gas-phase reaction Hf(MeCp)2(CH3)2 + cyclo[OSiH2OSiH2] → Hf(OSiH2OSiH2(cyclo[C(CH3)CHCHCHCH]))(MeCp)(CH3)2, second reactant: a molecular model of a siloxane ring of two Si; surface modeled: silica | ωB97X-D3(BJ) | d(Hf–C) of the broken bond in the product 4.16 Å | residual Hf···C Mayer bond order in the product after cleavage of that bond 0.02 | product Hf-O bond length (bond formed by the reaction) 1.96 Å | MBO of the newly formed Hf–O bond in the product 0.94 | product Si-C bond length (bond formed by the reaction) 1.90 Å | MBO of the newly formed Si–C bond in the product 0.86
gas-phase reaction Hf(CH3)2Cp2 + Si(OH)3(Si(OH)3) → Hf(Si(OH)3)(CH3)2Cp + Si(OH)3(cyclo[CHCHCHCHCH]), second reactant: a molecular model of an oxygen vacancy, which is an Si-Si bond; surface modeled: silica | ωB97X-D3(BJ) | first reactant's reacting Hf–C bond length 2.50 Å | BO_Mayer(Hf–C) of the reacting bond in reactant 1 1.67 | q_Hirshfeld(Hf) in the first reactant 0.53 e | length of the Si-Si bond of the second reactant that undergoes reaction 2.32 Å | Mayer bond order of the reacting Si–Si bond in the second reactant 0.88 | second reactant's Hirshfeld charge on the reaction-site silicon atom 0.42 e